Q: What does rev-vdW-DF2 give for the band of the O-H stretch of weakly hydrogen-bonded OH bonded to Si (3 modes per cell) at the reacting site after the step O-H* + HfCl4 → O-HfCl3* + HCl on 4H-SiC(0001), with one OH on each top Si atom (1.0 nm² cell) (remark: not checked against measurements; an idealized termination; the product may have lower forms)?
A: The infrared intensity (per cell, field normal to the surface) is 29 km/mol.

Q: What does r2SCAN on r2SCAN+rVV10 geometries give for intact adsorbed HfCp(NMe2)3 on Si(100)-(2×1), with one OH and one H on each dimer, and every OH on the same side of the row (coverage 0.85 per nm²) (remark: the surface is metastable, as it has a lower form)?
A: The shift of the vacuum level by the adsorbate (relative to the adsorbate-free surface) is -0.77 eV.

Task: estimate the PBEsol on HSE06 geometries result for Tc on Hf's site in baddeleyite-type HfO2 (charge +2, spin 1/2, about C1 symmetry, nucleus: Hf with 7 O at 2.04 to 2.25 Å, 3.42 Å from the atom with the most spin) (remark: hardly checked against measurements for such a metal; the isotropic part lacks core polarization).
Answer: isotropic ¹⁷⁷Hf hyperfine coupling a 22.2 MHz and axial ¹⁷⁷Hf hyperfine coupling b (A∥ = a + 2b) 1.98 MHz

Q: What does DFT (r2SCAN) give for an O atom (bonded to 2 In and 1 Ga; to 3 In and 1 Ga without the defect; 3.21 Å from the defect) at interstitial H (charge -1; as H on metal; nearest metals In at 1.8 Å, In at 1.9 Å, In at 3.0 Å, In at 3.1 Å and In at 3.1 Å) in amorphous In-Ga oxide (In:Ga = 3:1) (remark: not checked against measurements; a learned potential made the glass; usually not the lowest form at this charge; without the cell's charged background, about 0.2 eV higher per unit of positive charge; with the core hole its sign may differ)?
A: The initial-state O 1s binding-energy shift (relative to its element's mean in the defect-free film) is -0.27 eV and the initial-state O 1s binding-energy shift (relative to the same atom without the defect) is -0.20 eV.

Q: What does DFT (r2SCAN) give for a Zn atom (bonded to 4 O; 3.74 Å from the defect) at an O vacancy (charge 0; the missing O was bonded to 1 Ga and 3 Zn; nearest metals Zn at 1.5 Å, Zn at 1.6 Å, Zn at 1.9 Å, Ga at 1.9 Å and Zn at 3.7 Å) in amorphous Ga-Zn oxide (Ga:Zn = 1:1) (remark: such values missed their lab check; a learned potential made the glass)?
A: The quadrupole coupling C_Q of ⁶⁷Zn is 31.5 MHz and the field-gradient asymmetry η is 0.39.

Task: estimate the harmonic transition-state theory on r2SCAN+rVV10//rev-vdW-DF2 result for the reaction acac* + CH3CH2OH* → Hacac* + CH3CH2O* on Pt(111) (Hacac: acetylacetone (enol), acac: acetylacetonate) (remark: the same calculation in rev-vdW-DF2 missed its lab check on barriers).
Answer: log10 of the forward rate constant in s⁻¹ (200 °C, per site at unit coverages) 10.6, log10 of the forward rate constant in s⁻¹ (300 °C, per site at unit coverages) 10.8, log10 of the forward rate constant in s⁻¹ (400 °C, per site at unit coverages) 11.0 and log10 of the backward rate constant in s⁻¹ (300 °C, per site at unit coverages) 12.2

Task: estimate the r2SCAN+rVV10 result for the band of the O-H stretch of weakly hydrogen-bonded OH bonded to Si (the highest in wavenumber of 3 such; 2 modes per cell) at the reacting site after the step Zr-O-H* + HfCl4 → Zr-O-HfCl3* + HCl (earlier: ZrCl4 binds at O-H and loses Cl as HCl, then H2O replaces the grafted group's Cl with OH, releasing HCl (three times)) on α-cristobalite SiO2(101) with 4.9 single silanols per nm² (1.6 nm² cell) (remark: such values missed their lab check in r2SCAN+rVV10; the product may have lower forms).
Answer: harmonic wavenumber of the band's lowest mode 3747 cm-1 and harmonic wavenumber of the band's highest mode 3780 cm-1

Q: What does r2SCAN on HSE06 geometries give for a magnesium-for-aluminum substitution complexed with a calcium-for-aluminum substitution (Mg_{Al}–Ca_{Al}) in w-AlN (charge state -1, total spin 1/2, point group approx. Cs)?
A: The net spin on all the Al atoms is 0.00 electrons, the net spin on all the Ca atoms is 0.05 electrons, the net spin on all the Mg atoms is 0.00 electrons and the net spin on all the N atoms is 0.96 electrons.

Q: What does harmonic transition-state theory on rev-vdW-DF2 give for the reaction Ti(CH3CH(CH3)O)4* → Ti(CH3CH(CH3)O)3(CH3C(CH3)O)* + H* on Si-terminated C54-TiSi2(111) precovered with 8.8 Si per nm² (1.82 nm² cell) (remark: this method missed its lab check on clean surfaces' barriers; the barrier may be too high, as the path starts above the reactants' lowest state; the search may have missed a lower arrangement of the layer; may be too fast, as any rise to the separated fragments isn't counted)?
A: The log10 of the forward rate constant in s⁻¹ (200 °C) is -4.0, the log10 of the forward rate constant in s⁻¹ (300 °C) is -1.0, the log10 of the forward rate constant in s⁻¹ (400 °C) is 1.1 and the log10 of the reaction probability per collision from the gas (300 °C) is -6.2.

Q: What does r2SCAN+rVV10 give for a free-standing (111) film of 5 cation layers cut from polar orthorhombic (Pca21) ZrO2 (polar axis c, with 2 H2O taken up on each face per 46 Å² cell) (remark: not checked against measurements; it may have no barrier to the lower form; only metastable)?
A: The change from the bulk in the spacing between cation layers 4 and 5 (counted from the polarization's positive face) is 0.5 %.

Task: estimate the hybrid DFT (HSE06) result for near-interface O vacancy in HfO2/GaN(0001) (a-HfO2/GaN(0001) Ga-face, interface 1, 3.3 Å into the a-HfO2, site bonded to 4 Hf) (remark: one site in one model).
Answer: net spin moment (charge state +1) 1 μB, shortest distance across the vacancy, Hf-Hf (charge state +1) 3.31 Å and largest Hirshfeld spin of one atom, on Hf (charge state +1) 0.22 μB

Q: What does DD-PBE0 on HSE06 geometries give for a nitrogen-for-oxygen substitution complexed with a calcium-for-aluminum substitution (N_{O}–Ca_{Al}) in sapphire (Al2O3) (charge +1, spin 1/2, about C1 symmetry, nucleus: Al with 4 O at 1.75 to 2.13 Å and 1 N at 1.88 Å, 1.88 Å from the atom with the most spin) (remark: this charge is never the stable one; the isotropic part lacks core polarization)?
A: The isotropic ²⁷Al hyperfine coupling a is -6.88 MHz and the axial ²⁷Al hyperfine coupling b (A∥ = a + 2b) is 2.39 MHz.